Simulation summary

* an O vacancy with added F near the interface of Al2O3 on In-terminated InP(001), 0.1 Å into the amorphous Al2O3 from interface 1, the upper cation-terminated (001) face of InP against Al2O3: TASK (remark: one site in one model; includes a wider rearrangement of the stack; the same calculation in HSE06 missed its lab check) transition level above valence band of InP (+1/0) 1.11 eV